Calculated properties

1. ordered In0.5Ga0.5P0.25As0.75 (Pmm2), neutral In antisite on the P site, 32-atom cell, from the pure elements: DFT (LDA) (remark: doubtful: it includes the strain energy of another functional's geometry) formation enthalpy 1.57 eV
2. ordered Mg0.5Zn0.5O (P-4m2), neutral Mg antisite on the Zn site, 32-atom cell, from the pure elements: SevenNet-l3i5+D3(BJ) (machine-learned potential) formation enthalpy -2.44 eV
3. Si4C3Ge (I-42m), neutral Ge antisite on the C site (site 2 of 2), 32-atom cell, from the pure elements: DFT-PBE formation enthalpy 2.36 eV
4. TaMoS3Se (P3m1), neutral Se antisite on the Mo site, 24-atom cell, from the pure elements: DFT-PBE (remark: doubtful: it includes the strain energy of another functional's geometry) formation enthalpy 6.01 eV
5. Ge3Si4 (P1), neutral Si antisite on the Ge site (site 1 of 6), 28-atom cell, Si-rich: PET-OMAD-S (machine-learned potential) formation enthalpy 0.02 eV
6. MoN (P63/mmc), neutral Mo vacancy (site 2 of 2), under -1% of biaxial strain in the (0001) plane, 32-atom cell, Mo-rich: DFT-PBE formation enthalpy -0.16 eV
7. LaIn3 (Pm-3m), neutral La antisite on the In site, 32-atom cell, La-rich: DFT-PBEsol (remark: doubtful: it includes the strain energy of another functional's geometry) formation enthalpy -0.25 eV
8. Si2CGe (P63mc), neutral Ge antisite on the Si site (4-fold site), 32-atom cell, from the pure elements: PET-OMAD-S (machine-learned potential) formation enthalpy 0.54 eV
9. ordered Mg0.5Cd0.5SnO3 (R3), neutral vacancy on the Sn sublattice (site 2 of 2), 40-atom cell, from the pure elements: PBE+D3 (remark: doubtful: it includes the strain energy of another functional's geometry) formation enthalpy 10.57 eV
10. PdPt5GeSi5 (P4mm), neutral vacancy on the Si sublattice (site 3 of 5), 48-atom cell, from the pure elements: DFT-PBEsol formation enthalpy 0.87 eV
11. ordered Ga0.5Al0.5P (P-4m2), neutral Al antisite on the Ga site, 32-atom cell, from the pure elements: PET-OMat-S (machine-learned potential) formation enthalpy -0.42 eV
12. TaVC2 (P4/mmm), neutral N interstitial, 32-atom cell, from the pure elements: DFT-PBEsol formation enthalpy 3.60 eV
13. Co5Pd (Cm), neutral vacancy on the Co sublattice (site 4 of 5), 36-atom cell, Pd-rich: WC (remark: doubtful: it includes the strain energy of another functional's geometry) formation enthalpy 2.26 eV
14. Zr2InC MAX phase, neutral interstitial Zr, 32-atom cell, from the pure elements: DFT-PBEsol formation enthalpy 3.79 eV
15. C15 CaAl2, neutral vacancy on the Al sublattice, 24-atom cell, Ca-rich: PET-OMat-S (machine-learned potential) formation enthalpy 0.75 eV
16. TiV3O8 (Cm), neutral vacancy on the vanadium sublattice (11-fold site), 36-atom cell, from the pure elements: DFT-PBE formation enthalpy 4.72 eV